## GdBrCl in Pm, #6, (010) slab
r2SCAN+rVV10 results
γ_surf: 0.52 J/m^2